First-principles data

aluminium nitride, Ge–vacancy complex (Ge_Al–V_Al), most stable configuration of each charge state / r2SCAN meta-GGA (remark: not checked against measurements) / ε(−/0) − Ev: 1.54 eV / dε(0/-1)/dP, referenced to the VBM: 1 meV/GPa / pressure coefficient of the depth of the (0/-1) charge transition level below the conduction band edge: 41 meV/GPa
α-Al2O3 (R-3c), vacancy of O, net spin 1 μB at charge +1 and 0 μB at charge 0 / HSE06 hybrid DFT / ε(0/+) − Ev: 4.06 eV / Ec − ε(0/+): 4.05 eV
hafnon (hafnium(IV) silicate), S at the O position (S_O) / r2SCAN with HSE06 band edges (remark: the host's gap may be too narrow; the carriers probably lie mostly on the host's atoms) / ε(2−/0) − Ev: 6.05 eV / Ec − ε(2−/0): 1.19 eV
zinc-blende GaP (F-43m), interstitial Co / DD-RSH-CAM (remark: a lower state may be missing; less sure for a partly filled d or f shell; this method missed its lab check) / ε(+/2+) − Ev: 0.50 eV / Ec − ε(+/2+): 1.81 eV
extra Sr atom in organosilicate glass (SiCOH) with CH₂ as a quarter of its bridges, lowest-energy site per supercell, averaged over supercells / r2SCAN meta-GGA (remark: not checked against measurements; the glass is a bond-switching model) / ε(0/2+) − Ev: 3.31 eV
4H-carborundum, Ni at the Si position (Ni_Si), Wyckoff 2b site, 4-fold coordinated by C, mean neighbour distance 1.89 Å / r2SCAN with HSE06 band edges (remark: less sure for a partly filled d or f shell; the host's gap may be too narrow; this method missed its lab check) / ε(2−/−) − Ev: 2.64 eV / Ec − ε(2−/−): 0.49 eV
polar orthorhombic zirconium(IV) oxide, interstitial Ar (Arᵢ) / G0W0@r2SCAN + r2SCAN relaxation energies (remark: the carriers may be the host's own; a lower state may be missing; a charge may not be stable; the host's gap may be too narrow; the carriers probably lie mostly on the host's atoms; not converged with the cell's size; not checked against measurements) / ε(−/0) − Ev: 4.86 eV / ε(2−/−) − Ev: 4.79 eV
a vacancy of B beside a vacancy of N in free-standing monolayer h-BN / r2SCAN+rVV10 (remark: the carrier is lower when delocalised; such values missed their lab check) / ε(0/+) − Ev: -0.78 eV / absolute (+1/0) transition level (vacuum level = 0): -6.82 eV
anosovite-type tritantalum pentanitride, interstitial F (Fᵢ) / r2SCAN with HSE06 band edges (remark: a lower state may be missing; the guest may have taken a host atom's site) / ε(+/3+) − Ev: 0.81 eV / Ec − ε(+/3+): 1.46 eV / ε(−/+) − Ev: 1.20 eV / Ec − ε(−/+): 1.07 eV
single Cu impurity in hydrogenated a-SiC with 42% H, lowest-energy site per supercell, averaged over supercells / PBEsol on r2SCAN geometries (remark: not checked against measurements; the glass is a bond-switching model) / ε(0/+) − Ev: 1.01 eV / ε(−/0) − Ev: 1.28 eV
Pb atom inserted into amorphous Si₃N₄, lowest-energy site per supercell, averaged over supercells / DD-PBE0 on r2SCAN geometries (remark: not checked against measurements; a learned potential made the glass; the guest binds to a flaw of the glass in some cells) / ε(0/2+) − Ev: 2.18 eV
interstitial N inside the layer in free-standing monolayer ZrNCl (β) / dielectric-dependent range-separated hybrid r2SCAN (remark: the defect holds the carrier little better than the perfect sheet does; such values missed their lab check) / ε(+/2+) − Ev: 0.47 eV / Ec − ε(+/2+): 3.41 eV / absolute (+2/+1) transition level (vacuum level = 0): -7.50 eV